Q: What does DFT (r2SCAN) give for hexagonal B1 O9 W1 Y3 (space group P6_3)?
A: The average partial charge on yttrium by Bader partitioning is 2.30 e, the average partial charge on tungsten by Bader partitioning is 3.12 e, the average partial charge on boron by Bader partitioning is 2.40 e and the average partial charge on oxygen by Bader partitioning is -1.38 e.

Q: What does r2SCAN+rVV10 give for monoclinic C7H10O6 (space group P2_1)?
A: The average partial charge on carbon by Bader partitioning is 0.74 e, the average partial charge on hydrogen by Bader partitioning is 0.19 e and the average partial charge on oxygen by Bader partitioning is -1.19 e.

Task: estimate the DFT (r2SCAN) result for hexagonal Al3 Ge2 Mg3 Rh1 (space group P-62m).
Answer: average partial charge on magnesium by Bader partitioning 1.61 e, average partial charge on rhodium by Bader partitioning -3.99 e, average partial charge on aluminum by Bader partitioning 1.45 e and average partial charge on germanium by Bader partitioning -2.59 e

Task: estimate the DFT (r2SCAN) result for orthorhombic Fe1 Ge2 Y1 (space group Pnma).
Answer: average partial charge on yttrium by Bader partitioning 1.65 e, average partial charge on iron by Bader partitioning 0.15 e and average partial charge on germanium by Bader partitioning -0.90 e

Task: estimate the r2SCAN+rVV10 result for MnSiTe3 (space group R-3).
Answer: average partial charge on manganese by Bader partitioning 0.96 e, average partial charge on silicon by Bader partitioning 0.67 e and average partial charge on tellurium by Bader partitioning -0.54 e

Q: What does DFT (r2SCAN) give for rhombohedral La2 O3 (space group R-3)?
A: The average partial charge on lanthanum by Bader partitioning is 2.10 e and the average partial charge on oxygen by Bader partitioning is -1.40 e.

Q: What does DFT (r2SCAN) give for BaMgSiO4 (space group P63)?
A: The average partial charge on barium by Bader partitioning is 1.65 e, the average partial charge on magnesium by Bader partitioning is 1.74 e, the average partial charge on silicon by Bader partitioning is 3.30 e and the average partial charge on oxygen by Bader partitioning is -1.67 e.

Task: estimate the DFT (r2SCAN) result for tetragonal Nb2 Ta1 Ti1 (space group P4/mmm).
Answer: average partial charge on titanium by Bader partitioning 0.89 e, average partial charge on tantalum by Bader partitioning -0.38 e and average partial charge on niobium by Bader partitioning -0.25 e

Q: What does DFT (r2SCAN) give for Ca3PdAl3Ge2 (space group P-62m)?
A: The average partial charge on calcium by Bader partitioning is 1.33 e, the average partial charge on palladium by Bader partitioning is -2.48 e, the average partial charge on aluminum by Bader partitioning is 0.86 e and the average partial charge on germanium by Bader partitioning is -2.06 e.

Q: What does DFT (r2SCAN) give for MgNi6Sb (space group Pmm2)?
A: The average partial charge on magnesium by Bader partitioning is 1.59 e, the average partial charge on nickel by Bader partitioning is -0.31 e and the average partial charge on antimony by Bader partitioning is 0.29 e.

Q: What does DFT (r2SCAN) give for Y2NiIrB2N2 (space group P-4m2)?
A: The average partial charge on yttrium by Bader partitioning is 1.94 e, the average partial charge on nickel by Bader partitioning is -0.07 e, the average partial charge on iridium by Bader partitioning is -0.96 e, the average partial charge on boron by Bader partitioning is 0.70 e and the average partial charge on nitrogen by Bader partitioning is -2.12 e.

Q: What does r2SCAN+U give for FeNb2O6 (space group P21/c)?
A: The average partial charge on iron by Bader partitioning is 1.54 e, the average partial charge on niobium by Bader partitioning is 2.85 e and the average partial charge on oxygen by Bader partitioning is -1.21 e.